Computed values

When a freestanding sheet of VSn3SSe7 in Pm, #6 (N = 2 layers) is calculated with HISS, the largest atomic spin magnetic moment is 1.517 μ_B. We ran r²SCAN on Sn-site Bi in dolomite-type BaB2SnO6 (sublattice concentration 1/4) and found that its net magnetic moment of the simulation cell (spin only) is 0.999 μ_B and its largest atomic spin magnetic moment is 0.179 μ_B.